Calculated properties

r²SCAN gives Nb_Rh at the Σ3 (112)[1-10] STGB in CsCl-type RhAl (A = 0.87 nm² per solute) (remark: not checked against measurements) a segregation energy at the most stable site, relative to a substitutional site in bulk RhAl (negative = favorable segregation) of -0.96 eV.